{"compound": "TlSrO2", "space_group": "Cmmm", "method": "r²SCAN", "E_form [eV per atom]": -1.9}
{"compound": "A15 Nb3Bi(100)", "method": "r²SCAN", "remark": "on (100), next to Nb", "r2SCAN activation energy for dissociation of adsorbed CH4 [eV]": 0.45, "Ea(CH4(g) dissociative adsorption, r2SCAN) [eV]": 0.274, "dissociative chemisorption energy of CH4 with fragments on neighbouring sites at the r²SCAN level [eV]": -0.62, "transition-state (TS) energy for CH4 splitting at the r2SCAN level [eV]": 0.27}
{"compound": "La2Au12Ga7", "space_group": "P-6, hexagonal", "method": "r²SCAN", "density [g/cm3]": 13.00, "decomposition energy ΔEd (compound minus competing phases) [meV per atom]": 17, "cohesive energy Ec [eV per atom]": 3.71, "DOS at the Fermi level [per eV per atom]": 0.42}
{"compound": "YBiO3", "space_group": "R3c", "method": "r²SCAN+rVV10", "shear modulus μ [GPa]": 22, "elastic modulus [GPa]": 59}
{"compound": "Mg8Ga16Si7CAs32", "space_group": "I-42m", "system": "(103) surface", "method": "r²SCAN", "surface energy [J/m^2]": 0.8}
{"compound": "eta′-Cu6Sn5(11-1)", "method": "r²SCAN", "electron work function [eV]": 4.4}
{"compound": "GaVO3", "space_group": "P-1, triclinic", "method": "r²SCAN+U", "maximum local moment m_max [Bohr magnetons]": 1.50, "volume magnetization μ0M [T]": 0.00, "lowest energy among non-FM spin configurations, referenced to FM [meV per magnetic atom]": -12}
{"compound": "SrSnO3", "space_group": "R-3, rhombohedral", "system": "neutral Sn vacancy, Sn-rich chemical potentials", "method": "r²SCAN", "defect formation energy [eV]": 10.5}
{"compound": "Hg2As3Br", "space_group": "C2/c", "method": "r²SCAN+rVV10", "E_form [eV per atom]": -0.2}
{"compound": "CdRh2O4", "space_group": "Fd-3m, cubic", "method": "r²SCAN+U", "E_form [eV per atom]": -1.1}
{"compound": "ScSbTe3", "space_group": "Pnma, orthorhombic", "method": "HSE", "computed VBM–CBM gap [eV]": 1.1}
{"compound": "Mg3Nb2O8", "space_group": "C2/m", "method": "r²SCAN", "atomic volume [Å³/atom]": 12}